{"formula": "Ti_2 on TiN(111) with the next N plane completely substituted by O", "case": "no reaction with the surface", "xc": "r2SCAN+rVV10", "remark": "this method missed its lab check; an idealized termination", "energy of the heaped or upright form less the flat-lying form [eV]": 2.94}
{"formula": "Cu6/W(110)", "case": "no reaction with the surface", "xc": "RPBE", "remark": "the same calculation in r2SCAN+rVV10 missed its lab check", "energy of the heaped or upright form less the flat-lying form [eV]": 0.87}
{"formula": "α-Al2O3(0001)-supported Ru_6 cluster (bare support)", "case": "no reaction with the surface", "xc": "r2SCAN+rVV10", "remark": "this method missed its lab check; the flat form isn't level", "energy of the heaped or upright form less the flat-lying form [eV]": 0.55}
{"formula": "Bi 4-mer on monolayer hexagonal BN", "case": "no reaction with the surface", "xc": "HSE06+D3(BJ)//r2SCAN+rVV10", "remark": "the same calculation in r2SCAN+rVV10 missed its lab check", "energy of the heaped or upright form less the flat-lying form [eV]": -1.57}
{"formula": "Pd_4 on clean monoclinic HfO2(-111)", "case": "no reaction with the surface", "xc": "DFT-PBEsol", "remark": "the same calculation in r2SCAN+rVV10 missed its lab check", "energy of the heaped or upright form less the flat-lying form [eV]": -0.44}
{"formula": "a 6-atom Ti cluster on bare tetragonal W2N(001), of the β-Mo2N type", "case": "unreacted with the surface", "xc": "RPBE", "remark": "the same calculation in r2SCAN+rVV10 missed its lab check; a larger cell may hold a lower, longer shape; rests on an intact structure that is metastable against reacting with the surface; the surface is metastable, as it has a lower form", "energy of the heaped or upright form less the flat-lying form [eV]": 1.17}
{"formula": "Cu3/Ir(111)", "case": "no reaction with the surface", "xc": "RPBE", "remark": "the same calculation in r2SCAN+rVV10 missed its lab check", "energy of the heaped or upright form less the flat-lying form [eV]": 1.06}
{"formula": "3-atom Cu cluster on the bare TaC(100) surface", "case": "no reaction with the surface", "xc": "r2SCAN+rVV10", "remark": "this method missed its lab check", "energy of the heaped or upright form less the flat-lying form [eV]": 0.63}
{"formula": "a 3-atom Al cluster on bare Si(100), with buckled dimers (p(2×2))", "case": "unreacted with the surface", "xc": "rev-vdW-DF2", "remark": "the same calculation in r2SCAN+rVV10 missed its lab check", "energy of the heaped or upright form less the flat-lying form [eV]": 1.87}
{"formula": "a 6-atom Mn cluster on Cu(111)", "case": "unreacted with the surface", "xc": "DFT-PBEsol", "remark": "the same calculation in r2SCAN+rVV10 missed its lab check", "energy of the heaped or upright form less the flat-lying form [eV]": 0.45}
{"formula": "Au_3 on low-temperature (α) cristobalite SiO2(101), 4.9 F·nm⁻²", "case": "no reaction with the surface", "xc": "rev-vdW-DF2", "remark": "the same calculation in r2SCAN+rVV10 missed its lab check; the flat form isn't level", "energy of the heaped or upright form less the flat-lying form [eV]": -0.06}
{"formula": "a 6-atom W cluster on bare GaN(10-10)", "case": "unreacted with the surface", "xc": "r2SCAN+rVV10", "remark": "this method missed its lab check; a larger cell may hold a lower, longer shape; the flat form isn't level", "energy of the heaped or upright form less the flat-lying form [eV]": 0.27}
{"formula": "molybdenum cluster (n = 5) on a bare theta-phase TaN(0001) substrate with an tantalum-terminated surface", "case": "no reaction with the surface", "xc": "DFT-PBEsol", "remark": "the same calculation in r2SCAN+rVV10 missed its lab check", "energy of the heaped or upright form less the flat-lying form [eV]": 1.36}
{"formula": "cluster of 2 Re atoms on a WSe2 monolayer", "case": "no reaction with the surface", "xc": "rev-vdW-DF2", "remark": "the same calculation in r2SCAN+rVV10 missed its lab check; rests on an intact structure that is metastable against reacting with the surface", "energy of the heaped or upright form less the flat-lying form [eV]": -0.55}
{"formula": "4-atom Ag cluster on the bare AlN(10-10) surface", "case": "no reaction with the surface", "xc": "r2SCAN+rVV10", "remark": "this method missed its lab check", "energy of the heaped or upright form less the flat-lying form [eV]": 0.55}
{"formula": "a 6-atom Ag cluster on Ru(0001)", "case": "unreacted with the surface", "xc": "RPBE", "remark": "the same calculation in r2SCAN+rVV10 missed its lab check", "energy of the heaped or upright form less the flat-lying form [eV]": 0.53}
{"formula": "4-atom Al cluster on the bare ZrN(100) surface", "case": "no reaction with the surface", "xc": "DFT-PBEsol", "remark": "the same calculation in r2SCAN+rVV10 missed its lab check", "energy of the heaped or upright form less the flat-lying form [eV]": 1.04}
{"formula": "cluster of 2 Rh atoms on a single layer of 1T-SnS2", "case": "no reaction with the surface", "xc": "r2SCAN+rVV10", "remark": "this method missed its lab check; rests on an intact structure that is metastable against reacting with the surface; the flat form isn't level", "energy of the heaped or upright form less the flat-lying form [eV]": 0.95}
{"formula": "cluster of 2 Au atoms on a MoS2 monolayer", "case": "no reaction with the surface", "xc": "r2SCAN+rVV10", "remark": "this method missed its lab check", "energy of the heaped or upright form less the flat-lying form [eV]": -0.41}
{"formula": "cluster of 5 Cu atoms on a single layer of 1T-HfS2", "case": "no reaction with the surface", "xc": "DFT-PBEsol", "remark": "the same calculation in r2SCAN+rVV10 missed its lab check; the flat form isn't level", "energy of the heaped or upright form less the flat-lying form [eV]": -0.37}
{"formula": "cluster of 2 Pt atoms on pristine, unpassivated wurtzite ZnO(10-10)", "case": "no reaction with the surface", "xc": "DFT-PBEsol", "remark": "the same calculation in r2SCAN+rVV10 missed its lab check", "energy of the heaped or upright form less the flat-lying form [eV]": 0.91}
{"formula": "6-atom Mo cluster on bare C54-TiSi2(001)", "case": "no reaction with the surface", "xc": "DFT-PBEsol", "remark": "the same calculation in r2SCAN+rVV10 missed its lab check; rests on an intact structure that is metastable against reacting with the surface; the thin slab distorts; the surface is metastable, as it has a lower form", "energy of the heaped or upright form less the flat-lying form [eV]": -0.12}
{"formula": "supported Sn_3 cluster on a graphene sheet", "case": "no reaction with the surface", "xc": "DFT-PBEsol", "remark": "the same calculation in r2SCAN+rVV10 missed its lab check; the heaped form may be barely stable, or a saddle", "energy of the heaped or upright form less the flat-lying form [eV]": 0.02}
{"formula": "Ag4/Ta(110)", "case": "no reaction with the surface", "xc": "r2SCAN+rVV10", "remark": "this method missed its lab check", "energy of the heaped or upright form less the flat-lying form [eV]": 1.36}